CrFe2Pt4 (space group No. 12); r2SCAN meta-GGA; theoretical density: 15.66 g/cm3; energy relative to competing phases: 15 meV/atom; E_coh per atom: 5.43 eV/atom; D(EF): 0.60 per eV per atom
Ta2Mo4C5 (space group P2/m); r2SCAN meta-GGA; theoretical density: 10.92 g/cm3; energy relative to competing phases: 95 meV/atom; E_coh per atom: 7.21 eV/atom; D(EF): 0.37 per eV per atom